{"formula": "α-cristobalite SiO2(101) with 4.9 single silanols per nm²", "case": "reaction O-AlMe(OiPr)* + H2O → O-Al(OH)(OiPr)* + CH4 (co-reactant's ligand exchange; following O-H* + AlMe2(OiPr) → O-AlMe(OiPr)* + CH4; the grafted Al is bonded to one O and one OH of the surface), 1.63 nm² cell", "xc": "transition-state theory on ωB97M-V//r2SCAN+rVV10", "remark": "r2SCAN+rVV10 missed its lab check on barriers; a lower path may exist", "log10(k/s⁻¹) from the adsorbed state at 300 °C": 2.6, "log10(k/s⁻¹) from the adsorbed state at 400 °C": 4.2}
{"formula": "otherwise H-covered Si(001)-2×1 with rebonded SB steps", "case": "reaction Si3H8(g) → SiH(SiH3)2* + H* (dissociative adsorption) at the two atoms of the upper terrace's last dimer (bare Si and bare Si), 4.73 nm² cell", "xc": "transition-state theory on rev-vdW-DF2//r2SCAN+rVV10", "remark": "r2SCAN+rVV10 missed its lab check on barriers", "log10(k/s⁻¹) from the adsorbed state at 800 °C": 11.0, "log10(k/s⁻¹) from the adsorbed state at 1000 °C": 11.2}
{"formula": "Si(001)-(2×1) with SB steps having rebonded edges and H passivation away from the reaction site", "case": "reaction PH3(g) → PH2* + H* (dissociative adsorption) at two neighbouring rebonded atoms at a step's foot (bare Ge and bare Ge), 4.73 nm² cell", "xc": "transition-state theory on r2SCAN+rVV10", "remark": "this method missed its lab check on barriers", "log10(k/s⁻¹) from the adsorbed state at 400 °C": 11.2, "log10(k/s⁻¹) from the adsorbed state at 600 °C": 11.4, "log10(k/s⁻¹) from the adsorbed state at 800 °C": 11.6, "log10(k/s⁻¹) from the adsorbed state at 1000 °C": 11.7}
{"formula": "H:GaP(001)-2×2", "case": "reaction Mg(C5H5)2(g) + H* → MgC5H5* + C5H6(g) (exchange with a surface group; the molecule's C atom bonds to the surface group's H atom, and the rest of the molecule stays on the surface) at a surface P atom, one H on each dimer, 1.18 nm² cell", "xc": "transition-state theory on ωB97M-V//r2SCAN+rVV10", "remark": "not checked against measurements", "log10(k/s⁻¹) from the adsorbed state at 400 °C": 2.7, "log10(k/s⁻¹) from the adsorbed state at 550 °C": 4.6, "log10(k/s⁻¹) from the adsorbed state at 700 °C": 5.9}
{"formula": "β-Si₃N₄(0001) with a mixed termination of 6.0 OH nm⁻² and 6.0 NH nm⁻²", "case": "etch step (*N)2(*NH)SiF + HF(g) + H2O(g) → (*N)2SiF2···*NH2 + H2O(g) (HF adding across the Si-N back bond (to *NH), with H2O as the proton's relay), 1.50 nm² cell", "xc": "transition-state theory on HSE06-D3(BJ)//r2SCAN+rVV10 with a CCSD(T) cluster correction", "remark": "r2SCAN+rVV10 missed its lab check on barriers; a higher saddle may lie on the way; a lower path may exist; the surface is metastable, as it has a lower form", "log10(k/s⁻¹) for barrier crossing from the adsorbed state at 25 °C": -19.9, "log10(k/s⁻¹) for barrier crossing from the adsorbed state at 250 °C": -6.8, "log10(k/s⁻¹) for barrier crossing from the adsorbed state at 600 °C": 0.1}
{"formula": "AlN(101̄0) surface with one NH₂ bonded to each topmost Al atom and one H to each topmost N atom", "case": "reaction N-AlMe(OiPr)* + NH2 → N-Al(OiPr)(CH2)* + NH3 (hydrogen abstraction by a radical; following N-H* + AlMe2(OiPr) → N-AlMe(OiPr)* + CH4; the grafted Al is bonded to one N and one NH2 of the surface), 0.93 nm² cell", "xc": "transition-state theory on r2SCAN+rVV10", "remark": "not checked against measurements", "log10(k/s⁻¹) from the adsorbed state at 300 °C": 10.9}
{"formula": "otherwise clean germanium (001)-(2×1) surface", "case": "reaction H* + H* → H2(g) (recombinative desorption) at the two atoms of one dimer (Ge-H and Sn-H), 2.56 nm² cell", "xc": "transition-state theory on RPBE//r2SCAN+rVV10", "remark": "r2SCAN+rVV10 missed its lab check on barriers; the surface rearranged as it relaxed", "log10 of k in 1/s for the activated step at a temperature of 300 °C": 2.4, "log10 of k in 1/s for the activated step at a temperature of 400 °C": 4.1, "log10 of k in 1/s for the activated step at a temperature of 500 °C": 5.3}
{"formula": "Ge(100)-(2×1), with one Cl on each dimer atom", "case": "etch step (*Ge)GeCl3 → *GeCl + GeCl2(g) (GeCl2 leaving; once the site has reacted with 2 HCl), 1.28 nm² cell", "xc": "transition-state theory on HSE06-D3(BJ)//r2SCAN+rVV10", "remark": "r2SCAN+rVV10 missed its lab check on barriers; includes the strain of a crowded layer", "log10 of the rate constant of the barrier-crossing step at 25 °C, with k in s⁻¹": -4.5, "log10 of the rate constant of the barrier-crossing step at 250 °C, with k in s⁻¹": 3.1, "log10 of the rate constant of the barrier-crossing step at 600 °C, with k in s⁻¹": 7.2}
{"formula": "hydroxylated monoclinic ZrO2(001), with 7.5 bridging OH per nm²", "case": "reaction O-Hf(NEtMe)3* + H2O → O-Hf(NEtMe)2(OH)* + HNEtMe (co-reactant's ligand exchange; following O-H* + Hf(NEtMe)4 → O-Hf(NEtMe)3* + HNEtMe; the grafted Hf is bonded to two O and one OH of the surface), 1.07 nm² cell", "xc": "transition-state theory on rev-vdW-DF2//r2SCAN+rVV10", "remark": "r2SCAN+rVV10 missed its lab check on barriers; a higher saddle may lie on the way; the barrier may be largely the molecule's release from another site", "log10(k/s⁻¹) from the adsorbed state at 300 °C": 6.0, "log10(k/s⁻¹) from the adsorbed state at 400 °C": 6.9}
{"formula": "fluorinated wz-ZnO(101̄0), 11.9 F nm⁻²", "case": "ligand transfer F* + AlCl(CH3)2 → CH3* + AlFCl(CH3), which hands CH3 to a top Zn atom (originally bonded to 4 F and 1 O), 1.34 nm² cell", "xc": "transition-state theory on RPBE//r2SCAN+rVV10", "remark": "r2SCAN+rVV10 missed its lab check on barriers; a higher saddle may lie on the way; a lower path may exist; the products lie above the transition state; the surface is metastable, as it has a lower form", "log10(k/s⁻¹) from the adsorbed state at 150 °C": 1.3, "log10(k/s⁻¹) from the adsorbed state at 250 °C": 3.5, "log10(k/s⁻¹) from the adsorbed state at 350 °C": 5.0}
{"formula": "Ru(0001) with 4.0 Cl/nm² on the terrace", "case": "etch step *RuCl + *Cl → RuCl2(g) (the Ru is an adatom, and takes Cl from the terrace), 1.01 nm² cell", "xc": "transition-state theory on r2SCAN+rVV10", "remark": "not checked against measurements; a higher saddle may lie on the way; the products lie above the transition state", "log10 of the rate constant of the barrier-crossing step at 25 °C, with k in s⁻¹": 3.8, "log10 of the rate constant of the barrier-crossing step at 250 °C, with k in s⁻¹": 7.5, "log10 of the rate constant of the barrier-crossing step at 600 °C, with k in s⁻¹": 9.5}
{"formula": "bare W(110) surface", "case": "reaction BCl3 → BCl2* + Cl* (dissociative adsorption), 1.13 nm² cell", "xc": "transition-state theory on rev-vdW-DF2//r2SCAN+rVV10", "remark": "r2SCAN+rVV10 missed its lab check on barriers", "log10(k/s⁻¹) from the adsorbed state at 100 °C": 11.8, "log10(k/s⁻¹) from the adsorbed state at 200 °C": 12.1}